Computed values

Task: estimate the r²SCAN result for the AlCu (001) surface (space group P2_1/m) (terminated by half a layer of Al, with Al and Cu beneath and, on the other side, terminated by half a layer of Al, with Cu beneath).
Answer: mean surface energy 1.67 J/m² and mean tensile surface stress averaged over directions 2.3 N/m

Q: What does r²SCAN+rVV10 with HSE06 band edges give for F incorporated on the Se sublattice in SbAs3Se6 (space group P2_1/m) (site 2e at 0.98 0.25 0.63)?
A: The transition level above valence band (+1/-1) is 0.67 eV and the transition level below conduction band (+1/-1) is 0.27 eV.